DFT results

Mn2FeNiP2 (Pmc21)
functional: DFT (PBE)
a-axis lattice constant: 3.456 Å
b: 6.728 Å
length of lattice vector c: 5.888 Å

ordered CdS₀.₅Se₀.₅ (No. 156), (0001) in-plane biaxial strain of +0.75%
functional: DFT (PBEsol)
strain energy: 0.740 meV/atom